a free-standing (100) slab of tetragonal (P42/nmc) HfO2 with 5 cation layers (indexed with a = 3.6 Å, b = 3.6 Å, c = 5.2 Å, no adsorbates) was studied in r2SCAN+rVV10 (remark: not checked against measurements), where its layer-averaged cation Bader charge (cation layer 1 from the surface, mean of top and bottom) equals 2.61 e, its layer-averaged cation Bader charge (cation layer 2 from the surface, mean of top and bottom) equals 2.67 e and its layer-averaged cation Bader charge (cation layer 3 from the surface, mean of top and bottom) equals 2.65 e.
a free-standing (011) film of 8 cation layers cut from monoclinic (P21/c) ZrO2 (with 3 × (O added as a peroxide) on each face per 38 Å² cell) was studied in r2SCAN+rVV10 (remark: not checked against measurements), where its layer-averaged cation Bader charge (cation layer 1 from the surface, mean of top and bottom) equals 2.61 e, its layer-averaged cation Bader charge (cation layer 2 from the surface, mean of top and bottom) equals 2.64 e, its layer-averaged cation Bader charge (cation layer 3 from the surface, mean of top and bottom) equals 2.68 e and its layer-averaged cation Bader charge (cation layer 4 from the surface, mean of top and bottom) equals 2.67 e.
a free-standing (112) film of 8 cation layers cut from tetragonal (P42/nmc) Hf0.5Zr0.5O2 (indexed on a 3.6 × 3.6 × 5.2 Å cell, Hf and Zr in alternate planes, 1×2 cell, bare) was studied in r2SCAN+rVV10 (remark: not checked against measurements; the film left that phase as it relaxed, and what it became depends on the search), where its layer-averaged cation Bader charge (cation layer 1 from the surface, mean of top and bottom) equals 2.59 e, its layer-averaged cation Bader charge (cation layer 2 from the surface, mean of top and bottom) equals 2.66 e, its layer-averaged cation Bader charge (cation layer 3 from the surface, mean of top and bottom) equals 2.67 e and its layer-averaged cation Bader charge (cation layer 4 from the surface, mean of top and bottom) equals 2.67 e.